Simulation summary

binary-encounter-Bethe (BEB) theory on G0W0 levels//ωB97X-D3(BJ) gives gaseous SnCl2(OEt) (name: dichloro(ethoxo)tin) (remark: not checked against measurements) a total electron impact ionisation cross-section at 70 eV of 18.1 Å², a total electron impact ionisation cross-section at 100 eV of 17.4 Å², a total electron impact ionisation cross-section at 200 eV of 13.6 Å², a total electron impact ionisation cross-section at 500 eV of 7.84 Å² and a total electron impact ionisation cross-section at 1000 eV of 4.72 Å².
binary-encounter-Bethe (BEB) theory on G0W0 levels//ωB97X-D3(BJ) predicts that gaseous TiPh(OMe)3 (name: trimethoxo(phenyl)titanium) (remark: not checked against measurements) has a total electron impact ionisation cross-section at 70 eV of 33.3 Å², a total electron impact ionisation cross-section at 100 eV of 32.6 Å², a total electron impact ionisation cross-section at 200 eV of 26.3 Å², a total electron impact ionisation cross-section at 500 eV of 15.6 Å² and a total electron impact ionisation cross-section at 1000 eV of 9.51 Å².
binary-encounter-Bethe (BEB) theory on G0W0 levels//ωB97X-D3(BJ) gives gaseous AlMe2(OtBu) (name: (tert-butoxo)dimethylaluminium) (remark: not checked against measurements) a total electron impact ionisation cross-section at 70 eV of 23.0 Å², a total electron impact ionisation cross-section at 100 eV of 22.2 Å², a total electron impact ionisation cross-section at 200 eV of 17.5 Å², a total electron impact ionisation cross-section at 500 eV of 10.2 Å² and a total electron impact ionisation cross-section at 1000 eV of 6.15 Å².
binary-encounter-Bethe (BEB) theory on G0W0 levels//ωB97X-D3(BJ) predicts that gaseous SiF2(OH) (name: difluoro(hydroxo)silicon) (remark: not checked against measurements) has a total electron impact ionisation cross-section at 70 eV of 6.43 Å², a total electron impact ionisation cross-section at 100 eV of 6.71 Å², a total electron impact ionisation cross-section at 200 eV of 5.92 Å², a total electron impact ionisation cross-section at 500 eV of 3.79 Å² and a total electron impact ionisation cross-section at 1000 eV of 2.38 Å².
binary-encounter-Bethe (BEB) theory on G0W0 levels//ωB97X-D3(BJ) gives gaseous GaCl2(NC4H8) (name: dichloro(pyrrolidino)gallium) (remark: not checked against measurements) a total electron impact ionisation cross-section at 70 eV of 22.2 Å², a total electron impact ionisation cross-section at 100 eV of 21.6 Å², a total electron impact ionisation cross-section at 200 eV of 17.3 Å², a total electron impact ionisation cross-section at 500 eV of 10.4 Å² and a total electron impact ionisation cross-section at 1000 eV of 6.37 Å².
binary-encounter-Bethe (BEB) theory on G0W0 levels//ωB97X-D3(BJ) predicts that gaseous Al(CF3)Cl (name: chloro(trifluoromethyl)aluminium) (remark: not checked against measurements) has a total electron impact ionisation cross-section at 70 eV of 10.9 Å², a total electron impact ionisation cross-section at 100 eV of 10.9 Å², a total electron impact ionisation cross-section at 200 eV of 9.21 Å², a total electron impact ionisation cross-section at 500 eV of 5.71 Å² and a total electron impact ionisation cross-section at 1000 eV of 3.55 Å².